First-principles data

## Li3B8N8 (C2/m)
r2SCAN+rVV10 results
ΔEf: -1.18 eV atom⁻¹